Crystal & Symmetry & System & Method & Remark & Isotropic component of the aluminum-27 hyperfine interaction [MHz] & Axial part b of the aluminum-27 hyperfine interaction (A∥ = A_iso + 2b) [MHz] \\
\hline
α-Al2O3 & R-3c & Ge on Al's site, charge -2, spin 1/2, about C3 symmetry, nucleus: Al with 6 O at 1.86 to 1.97 Å, 3.21 Å from the atom with the most spin & DD-PBE0 on HSE06 geometries & this charge is never the stable one; the isotropic part lacks core polarization & -3.76 & 0.55 \\